First-principles data

Calculations on the (100) surface of Hf2GeSi3 in C2 (8.8 Å film) with GGA-PBEsol yield a surface energy of 1.88 J/m2. Calculations on a (001) slab of FeSi-type AuBe (11.6 Å film) with PBE+SOC (remark: doubtful: it includes the strain energy of another functional's geometry) yield a surface energy of 1.08 J/m2. Calculations on a (11-20) slab of TaPbS2 in P6_3/mmc, #194 (5.1 Å film) with GGA-PBE yield a surface energy of 0.97 J/m2. Calculations on a (11-20) slab of GaAl2P3 in P3m1, #156 (7.7 Å film) with PET-OMAD-S+D3(BJ) (machine-learned potential) yield a surface energy of 1.26 J/m2. With MACE-MPA-0 (machine-learned potential), we obtain for the (110) surface of orthorhombic tridymite (SiO2) in C2221 (8.8 Å film) a surface energy of 1.53 J/m2. In the lab, SiO2 (amorphous) shows a mean surface energy of 0.26 J/m² (296 K, total surface energy, anhydrous, heat of solution). Calculations on the (101) surface of tetragonal BaFe2As2 in I4/mmm (7.5 Å film) with MACE-MPA-0 (machine-learned potential) yield a surface energy of 0.87 J/m2. With GGA-PBEsol, we obtain for a (11-20) slab of L11 NiCu (3.7 Å film) a surface energy of 2.44 J/m2. Calculations on a (110) slab of TiMoN in I4_1md, #109 (5.9 Å film) with GGA-PBEsol yield a surface energy of 2.96 J/m2. Calculations on the (11-20) surface of EuGe2-type CaSi2 in P-3m1 (15.5 Å film) with DFT-LDA (remark: doubtful: it includes the strain energy of another functional's geometry) yield a surface energy of 0.97 J/m2. With TPSS, we obtain for a (10-10) slab of α-lithium metaaluminate in R-3m, #166 (8.2 Å film) (remark: doubtful: it includes the strain energy of another functional's geometry) a surface energy of 3.54 J/m2. Calculations on a (0001) slab of hexagonal close-packed iridium (6.7 Å film) with GGA-PBE yield a surface energy of 2.22 J/m2. Calculations on a (11-20) slab of Si2CGe in R3m, #160 (3.6 Å film) with PW91 (remark: doubtful: it includes the strain energy of another functional's geometry) yield a surface energy of 0.82 J/m2. With DFT-LDA, we obtain for the (0001) surface of 4H-Ag in P63/mmc (4.7 Å film) (remark: doubtful: it includes the strain energy of another functional's geometry) a surface energy of 1.16 J/m2. As measured, Ag (Fm-3m) has a mean surface energy of 1.14 J/m² (crystal-vapour). Calculations on a (10-10) slab of lithium hexafluorozirconate (Li2ZrF6) in P-31m, #162 (8.6 Å film) with PET-MAD-S 1.6+D3(BJ) (machine-learned potential) yield a surface energy of 0.50 J/m2. With WC, we obtain for a (100) slab of TiW4 in C2/m, #12 (6.5 Å film) (remark: doubtful: it includes the strain energy of another functional's geometry) a surface energy of 3.74 J/m2. With r²SCAN, we obtain for a (11-20) slab of NiCu3 in R-3m, #166 (3.7 Å film) (remark: doubtful: it includes the strain energy of another functional's geometry) a surface energy of 2.07 J/m2. Calculations on a (010) slab of Li2Ga in Cmcm, #63 (9.4 Å film) with PBEsol+D3(BJ) yield a surface energy of 1.65 J/m2. With PET-MAD-S 1.6 (machine-learned potential), we obtain for the (0001) surface of In2S3 in R-3c (11.9 Å film) a surface energy of 0.19 J/m2. With GGA-PBE, we obtain for a (11-20) slab of NbSiC2 in R3m, #160 (8.0 Å film) a surface energy of 1.69 J/m2. With MACE-MPA-0 (machine-learned potential), we obtain for a (010) slab of Y2ScInN4 in Cm, #8 (8.4 Å film) a surface energy of 1.94 J/m2. Calculations on the (110) surface of TiPdSi in F-43m (8.2 Å film) with PET-OMat-S (machine-learned potential) yield a surface energy of 1.89 J/m2. Calculations on the (100) surface of CoCu2 in C2/m (18.4 Å film) with r²SCAN (remark: doubtful: it includes the strain energy of another functional's geometry) yield a surface energy of 1.97 J/m2. Calculations on a (100) slab of BaBiO2Cl in Cmcm, #63 (5.8 Å film) with GGA-PBE (remark: doubtful: it includes the strain energy of another functional's geometry) yield a surface energy of 0.64 J/m2. Calculations on the (101) surface of KFe2As2 in I4/mmm (3.6 Å film) with PET-OMat-S (machine-learned potential) yield a surface energy of 0.78 J/m2.